{"compound": "substitutional Ge on the Ti site in amorphous Ru₅₀Ti₅₀", "system": "arithmetic mean over sites", "method": "RPBE on r2SCAN geometries", "remark": "not checked against measurements; a learned potential made the glass; only 1 site gave a value; sites were chosen for an easy hop of the host's atom", "energy gained on bringing a Ti vacancy from far away to a neighbouring site [eV]": 0.24, "barrier to jump into a neighbouring Ti vacancy [eV]": 0.84}
{"compound": "substitutional Zn on the Ti site in amorphous Ti₃₈B₂₅N₃₇", "system": "arithmetic mean over sites", "method": "r2SCAN", "remark": "not checked against measurements; a learned potential made the glass; sites were chosen for an easy hop of the host's atom", "energy gained on bringing a Ti vacancy from far away to a neighbouring site [eV]": 0.30}
{"compound": "substitutional B on the Ti site in amorphous Ti₃₅Al₁₅N₅₀", "system": "arithmetic mean over sites", "method": "RPBE on r2SCAN geometries", "remark": "not checked against measurements; a learned potential made the glass; some hops differ from the host atom's; only 2 sites gave a value; sites were chosen for an easy hop of the host's atom", "energy gained on bringing a Ti vacancy from far away to a neighbouring site [eV]": 0.45}